Calculations on Zn replacing Cu (Zn_Cu) (site 1 of 2) in SnCu₂CaSe₄ (space group I4̄) (1 in every 8 substituted) with PW91 yield a computed highest occupied to lowest unoccupied eigenvalue gap of 0.000 eV.
With DFT (LDA), we obtain for Au replacing Pb (Au_Pb) (next to 3 S and 3 Se) in Pb₃SSeTe (space group P3m1) (1 in every 12 substituted) a computed highest occupied to lowest unoccupied eigenvalue gap of 0.000 eV.
With DFT-PBE, we obtain for In replacing Pb (In_Pb) (site 3 of 3) in Ti₂ZrPb₃O₉ (space group P4mm) (1 in every 6 substituted) a computed highest occupied to lowest unoccupied eigenvalue gap of 0.000 eV.
With DFT-HSE06, we obtain for Sb replacing Se (Sb_Se) (site 3 of 5) in a sheet of Sn₃SSe₅ (1 in every 15 substituted) a computed highest occupied to lowest unoccupied eigenvalue gap of 0.088 eV and a largest local magnetic moment (spin contribution) of 0.203 μB.
Calculations on Sn replacing Sb (Sn_Sb) in marcasite-type RuSb₂ (with 12.5% tin) with DFT-PBE yield a computed highest occupied to lowest unoccupied eigenvalue gap of 0.000 eV.
Calculations on a neutral Se-on-Mo antisite (next to 6 S) in MoSSe (space group P-6m2) (24-atom cell) with PBE0 yield a computed highest occupied to lowest unoccupied eigenvalue gap of 1.243 eV.
Calculations on Ga replacing Ge (Ga_Ge) (site 7 of 10) in Ge₅Si (space group P3m1) (with 10% gallium) with DFT (LDA) yield a computed highest occupied to lowest unoccupied eigenvalue gap of 0.000 eV.
With SCAN, we obtain for AlTi₄N₃ MAX phase a computed highest occupied to lowest unoccupied eigenvalue gap of 0.000 eV.